Calculated properties

Zr5CuSn3 (P6_3/mcm), ε_[11-20] = -2%, uniaxial by PET-OMAD-S (machine-learned potential) => strain energy per atom 4.506 meV/atom, uniaxial stress (+ tensile, − compressive) -3.596 GPa
Fe3Pt3Pd2Ni4 (Pmm2), +1.12% shear strain between [010] and [100] by PET-OMat-S (machine-learned potential) => strain energy per atom 0.581 meV/atom, shear stress component 1.262 GPa
Sc2GaAlO6 (R3), +3% biaxial strain in the (0001) plane, other dimensions held by DFT-PBEsol => strain energy per atom 27.74 meV/atom, ⟨σ_∥⟩ (tension positive) 13.85 GPa
ordered Si0.5Ge0.5 (R-3m), +1% (10-10) biaxial strain by PET-OMat-S (machine-learned potential) => strain energy per atom 2.147 meV/atom, ⟨σ_∥⟩ (tension positive) 1.567 GPa
hcp Re, ε_biax = +1.5% in the (0001) plane, all other strains zero by PET-OMAD-S (machine-learned potential) => strain energy per atom 16.23 meV/atom, ⟨σ_∥⟩ (tension positive) 11.63 GPa
ZrGeO4 (I-4m2), +1.5% (110) biaxial strain by DFT-PBE => strain energy per atom 3.593 meV/atom, ⟨σ_∥⟩ (tension positive) 2.933 GPa
Ga2AlP3 (P3m1), -2% uniaxial strain along [0001] by DFT-PBEsol => strain energy per atom 4.104 meV/atom, uniaxial stress (+ tensile, − compressive) -3.138 GPa
RbAlO2 (Fd-3m), +0.8% (111) biaxial strain by DFT-PBEsol => strain energy per atom 1.273 meV/atom, ⟨σ_∥⟩ (tension positive) 1.694 GPa
TlInClBr (P4mm), ε_[001] = +1%, uniaxial by PET-OMat-S (machine-learned potential) => strain energy per atom 0.131 meV/atom, uniaxial stress (+ tensile, − compressive) 0.138 GPa
Cs2CdPbBr6 (Fm-3m), +2% biaxial strain in the (001) plane, other dimensions held by PET-OMat-S (machine-learned potential) => strain energy per atom 4.589 meV/atom, ⟨σ_∥⟩ (tension positive) 0.887 GPa
TaRu (P4/mmm), -1% biaxial strain in the (001) plane by MACE-MPA-0 (machine-learned potential) => strain energy per atom 3.903 meV/atom, ⟨σ_∥⟩ (tension positive) -4.015 GPa
ScAl3O6 (P-3m1), -2% (0001) biaxial strain by PET-MAD-S 1.6 (machine-learned potential) => strain energy per atom 11.89 meV/atom, ⟨σ_∥⟩ (tension positive) -10.24 GPa
Zn2PBr, two-dimensional crystal, uniaxial Δa/a_0 = -0.75%, with a the shortest lattice vector by PET-OMAD-S (machine-learned potential) => strain energy per atom 0.320 meV/atom, uniaxial stress (tension positive) -0.398 N/m
ordered Hf0.25Ti0.25Zr0.5S2 (C222), ε_biax = +3% in the (100) plane, all other strains zero by PET-OMat-S (machine-learned potential) => strain energy per atom 14.43 meV/atom, ⟨σ_∥⟩ (tension positive) 3.152 GPa
brookite (TiO2), +0.5% (001) biaxial strain by Buckingham (force field) => strain energy per atom 0.486 meV/atom, ⟨σ_∥⟩ (tension positive) 1.461 GPa
beta-Si3N4, ε_biax = -2.4% in the (10-10) plane, all other strains zero by RPBE => strain energy per atom 21.83 meV/atom, ⟨σ_∥⟩ (tension positive) -14.22 GPa
SnPbGe2 (P-4m2), -1% biaxial strain in the (110) plane by optB86b-vdW => strain energy per atom 1.129 meV/atom, ⟨σ_∥⟩ (tension positive) -0.606 GPa
TaMoSe4, two-dimensional crystal, ε_biax = +2.4% in plane by SevenNet-l3i5 (machine-learned potential) => strain energy per atom 14.17 meV/atom, avg. in-plane σ_2D (tension > 0) 2.695 N/m
Mg2ZnO3 (P-3m1), +1.2% biaxial strain in the (0001) plane by rigid-ion Morse (force field) => strain energy per atom 2.942 meV/atom, ⟨σ_∥⟩ (tension positive) 4.114 GPa
ordered In0.75Ga0.25As0.25Sb0.75 (Pmm2), ε_[010] = -0.8%, uniaxial by DFT-PBEsol => strain energy per atom 0.400 meV/atom, uniaxial stress (+ tensile, − compressive) -0.513 GPa
Zn5Se2Te3 (R3m), -2% biaxial strain in the (10-10) plane by Stillinger-Weber (force field) => strain energy per atom 7.757 meV/atom, ⟨σ_∥⟩ (tension positive) -2.485 GPa
In5GaAs6 (Cm), shear strain of +1.5% between the [001] and [010] directions by PET-MAD-S 1.6 (machine-learned potential) => strain energy per atom 0.478 meV/atom, shear stress component 0.409 GPa
Al3As2Sb (P3m1), +1.5% [1-100] uniaxial strain, lateral dimensions fixed by DFT-PBEsol => strain energy per atom 1.889 meV/atom, uniaxial stress (+ tensile, − compressive) 1.656 GPa
wurtzite SnC (P6_3mc), +0.75% (0001) biaxial strain by PET-MAD-S 1.6 (machine-learned potential) => strain energy per atom 1.848 meV/atom, ⟨σ_∥⟩ (tension positive) 2.428 GPa
ordered W0.25Mo0.75N (C2/m), shear strain of +2.25% between the [100] and [010] directions by PET-OMAD-S (machine-learned potential) => strain energy per atom 3.947 meV/atom, shear stress component 6.128 GPa
ZrSnSSe3, two-dimensional crystal, uniaxial Δa/a_0 = +1.2%, with a the shortest lattice vector by vdW-DF-C09 => strain energy per atom 1.151 meV/atom, uniaxial stress (tension positive) 0.671 N/m
As2Se3, sheet, +2.4% uniaxial strain in its plane, at right angles to a shortest lattice vector, other dimensions held by MACE-MPA-0+D3(BJ) (machine-learned potential) => strain energy per atom 1.261 meV/atom, uniaxial stress (tension positive) 0.473 N/m
ordered InP0.5As0.5 (I-42d), +2.4% (100) biaxial strain by GFN1-xTB (tight binding) => strain energy per atom 5.767 meV/atom, ⟨σ_∥⟩ (tension positive) 1.400 GPa
Ta (Im-3m), +1.5% (110) biaxial strain by optB88-vdW (remark: doubtful) => strain energy per atom 6.852 meV/atom
ordered Sn0.125Si0.875C (P3m1), +0.8% (0001) biaxial strain by PET-OMAD-S (machine-learned potential) => strain energy per atom 2.256 meV/atom, ⟨σ_∥⟩ (tension positive) 4.047 GPa
ordered W0.5Mo0.5S1.5Se0.5 (P3m1), ε_[0001] = -3.6%, uniaxial by GFN1-xTB (tight binding) => strain energy per atom 7.286 meV/atom, uniaxial stress (+ tensile, − compressive) -4.035 GPa
InGa3O6 (Cm), -0.8% biaxial strain in the (100) plane by GFN1-xTB (tight binding) => strain energy per atom 0.627 meV/atom, ⟨σ_∥⟩ (tension positive) -1.003 GPa